{"formula": "amorphous InGaZnO4 with a low mass density of 5.53 g cm⁻³", "case": "O atom (bonded to 1 In, 1 Ga and 1 Zn at 1.84 to 2.18 Å), defect-free, quenched sample 5", "xc": "LAK on r2SCAN geometries", "remark": "such values missed their lab check; a learned potential made the glass; the sign means little, as η is near 1", "¹⁷O quadrupolar coupling constant C_Q [MHz]": -3.24}
{"formula": "AlMe2Cl adsorbed on dried amorphous SiO2, with strained, exposed Si and 1.4 free OH per nm²", "case": "coverage 0.69 per nm², reacted: split into AlCH3Cl (on O) and CH3 (on Si), 1 Al-C bond opened", "xc": "r2SCAN+rVV10", "remark": "this method missed its lab check; one small patch, and a learned potential made the glass; counts from the monomer, though the vapour can be largely dimers; the surface is metastable, as it has a lower form; other products may be lower", "reactive adsorption energy from the gas (negative if exothermic) [eV]": -3.70}